First-principles data

- amorphous Ga-Zn oxide (Ga:Zn = 2:1), Ga atom (bonded to 4 O; 3.17 Å from the defect) at an O vacancy with two H 3.4 and 5.8 Å away (charge +2; as one H on metal and a hydroxyl; the missing O was bonded to 2 Ga and 1 Zn; the metals nearest to the vacant site are Ga at 1.7 Å, Ga at 2.0 Å, Zn at 2.2 Å, Ga at 3.3 Å and Zn at 3.4 Å): LAK on r2SCAN geometries (remark: such values missed their lab check; a learned potential made the glass; includes a lasting rearrangement of the glass) ⁷¹Ga NMR quadrupolar coupling parameter C_Q -11.5 MHz
- amorphous Ga2O3, Ga atom (with a share of the trapped electrons; neighbours O at 1.95, 1.97, 1.99 and 2.04 Å; nearest metal Ga at 2.44 Å; 2.59 Å from the defect) at interstitial H (charge -1; as a hydroxyl; nearest metals Ga at 2.4 Å, Ga at 2.6 Å, Ga at 3.0 Å, Ga at 3.4 Å and Ga at 3.4 Å): r2SCAN meta-GGA (remark: such values missed their lab check; a learned potential made the glass; metals trap two of the electrons; includes a lasting rearrangement of the glass) ⁷¹Ga NMR quadrupolar coupling parameter C_Q -27.6 MHz, EFG tensor asymmetry 0.63
- amorphous In-Ga-Zn oxide (In:Ga:Zn = 1:4:1), Ga atom (bonded to 4 O at 1.82 to 1.88 Å) (the 2nd highest in coupling of 3 such), defect-free, quenched sample 6: r2SCAN meta-GGA (remark: such values missed their lab check; a learned potential made the glass; the sign means little, as η is near 1) ⁷¹Ga NMR quadrupolar coupling parameter C_Q 11.8 MHz, EFG tensor asymmetry 0.92
- amorphous In-Ga-O with In:Ga = 1:5, Ga atom (bonded to 4 O; 3.21 Å from the defect) at interstitial H (charge -1; as a hydroxyl; nearest metals Ga at 2.5 Å, Ga at 2.5 Å, Ga at 2.6 Å, Ga at 2.6 Å and Ga at 3.0 Å): HSE06 on r2SCAN geometries (remark: such values missed their lab check; a learned potential made the glass; metals trap two of the electrons, and in HSE06 such forms are almost never as stable as charge +1) ⁷¹Ga NMR quadrupolar coupling parameter C_Q -17.5 MHz
- In-Ga-Zn oxide (amorphous, 2:3:1 metal atomic ratio), Ga atom (neighbours O at 1.82, 1.91 and 1.92 Å; H at 1.61 Å; nearest metal Ga at 2.87 Å; 1.62 Å from the defect) at an O vacancy holding one H (charge +1; as H on metal; the missing O was bonded to 2 Ga and 1 Zn; nearest metals Ga at 1.7 Å, Ga at 1.7 Å, Zn at 2.6 Å, Ga at 3.5 Å and Zn at 3.5 Å): HSE06 on r2SCAN geometries (remark: such values missed their lab check; a learned potential made the glass; includes a lasting rearrangement of the glass) ⁷¹Ga NMR quadrupolar coupling parameter C_Q -16.8 MHz, EFG tensor asymmetry 0.83
- amorphous Ga-Zn oxide (Ga:Zn = 5:1), Ga atom (bonded to 4 O at 1.82 to 1.84 Å), defect-free, quenched sample 5: HSE06 on r2SCAN geometries (remark: such values missed their lab check; a learned potential made the glass; the sign means little, as η is near 1) ⁷¹Ga NMR quadrupolar coupling parameter C_Q 8.0 MHz
- amorphous In-Ga-O with In:Ga = 1:2, Ga atom (bonded to 5 O; 2.98 Å from the defect) at interstitial H (charge +1; as a hydroxyl; nearest metals Ga at 2.3 Å, Ga at 2.5 Å, Ga at 2.6 Å, In at 2.8 Å and In at 2.9 Å): LAK on r2SCAN geometries (remark: such values missed their lab check; a learned potential made the glass) ⁷¹Ga NMR quadrupolar coupling parameter C_Q 14.8 MHz
- In-Ga-Zn oxide (amorphous, 1:3:6 metal atomic ratio), Ga atom (bonded to 4 O; 2.56 Å from the defect) at interstitial H (charge +1; as a hydroxyl; nearest metals Zn at 2.3 Å, Ga at 2.5 Å, Ga at 2.6 Å, Zn at 2.7 Å and Ga at 3.1 Å): HSE06 on r2SCAN geometries (remark: such values missed their lab check; a learned potential made the glass) ⁷¹Ga NMR quadrupolar coupling parameter C_Q -9.9 MHz